{"formula": "BN", "sg": "Fmm2", "xc": "GW (G0W0 from PBE)", "calculated energy band gap [eV]": 5.06, "experiment": "BN (phase not stated): band gap 6.4 eV (300 K, indirect)"}
{"formula": "Pb5CdTe6", "sg": "C2/m", "case": "+4.5% uniaxial strain along [010], other dimensions held", "xc": "HSEsol", "calculated energy band gap [eV]": 1.06}
{"formula": "cadmium zinc oxide (CdZnO2)", "sg": "P3m1", "case": "pressurized to 5 GPa", "xc": "AM05", "remark": "doubtful: so small a gap may close between the k-points", "calculated energy band gap [eV]": 0.07}
{"formula": "SbGaS2Te", "sg": "Imm2", "xc": "GGA-PBEsol", "remark": "doubtful: the gap is so narrow that the bands may be crossed or inverted", "calculated energy band gap [eV]": 0.08}
{"formula": "Al2PAs", "sg": "P213", "xc": "revPBE+D3(BJ)", "calculated energy band gap [eV]": 0.73}
{"formula": "SnGe4Te5", "sg": "Cm", "case": "ε_biax = -1.2% in the (001) plane", "xc": "r²SCAN", "calculated energy band gap [eV]": 0.43}
{"formula": "W2Mo2S3Se5", "sg": "P3m1", "case": "ε_biax = +0.8% in the (0001) plane", "xc": "HSE06@PBE", "calculated energy band gap [eV]": 0.99}
{"formula": "LiGaSe2", "sg": "P-4m2", "case": "Pm order with 67% unlike pairs", "xc": "HSE", "calculated energy band gap [eV]": 2.35, "experiment": "LiGaSe2 (Pna21): band gap 3.65 eV (single crystal, 298 K)"}